Ga1 In1 N2 (R3̄m, rhombohedral), biaxial ε∥ = -0.8%, (101̄0) plane; DFT (r2SCAN); unit cell dimension a: 3.154 angstrom; c-axis lattice parameter: 15.35 angstrom; density: 8.069 g/cm^3; mean distance to the closest neighbouring atom: 2.174 angstrom; shortest bond length from In to its first coordination sphere: 2.290 angstrom; longest In bond length in the first coordination shell: 2.290 angstrom
Ba2 Cr1 O5 S1 Sb1 (I4mm, tetragonal); DFT-PBEsol; formation energy from the elements: -1.91 eV/atom
Al4 Cu1 La2 Pd1 (Amm2, orthorhombic); N12; formation energy from the elements: -0.60 eV/atom
Ir1 Mo2 Rh1 (Pmmm, orthorhombic); DFT-PBEsol; average Fermi velocity: 6.084 10⁵ m/s; G_Hill: 183.1 GPa; Young's modulus E in the Hill approximation: 460.7 GPa; polarization-averaged intraband plasma energy: 7.185 eV; bulk resistivity × MFP, directional mean: 7.572 10⁻¹⁶ Ω m²; ν_VRH: 0.258